First-principles data

Formula & Space group & Functional & Reflectance at a wavelength of 450 nm [%] & Reflectance at a wavelength of 550 nm [%] & Reflectance at a wavelength of 633 nm [%] & Reflectance at a wavelength of 650 nm [%] \\
\hline
AuGaSn & #2 & DFT-r2SCAN & 70 & 70 & 70 & 70 \\
La$_{2}$MgAu$_{4}$Al$_{3}$ & #115 & DFT-r2SCAN & 48 & 56 & 57 & 58 \\
Er$_{5}$Pt$_{2}$Bi & #140 & DFT-r2SCAN & 40 & 45 & 53 & 54 \\
NiCu$_{2}$P & #160 & DFT-r2SCAN & 44 & 50 & 58 & 59 \\
Rh$_{2}$MnSi & #123 & DFT-r2SCAN & 40 & 42 & 45 & 46 \\
Fe$_{2}$PtCu & #123 & DFT-r2SCAN & 54 & 62 & 64 & 64 \\
Mg2Rh4Zn2B & I4/mmm & DFT-r2SCAN & 46 & 46 & 55 & 57 \\
BaPt$_{5}$ & #191 & DFT-r2SCAN & 64 & 61 & 62 & 62 \\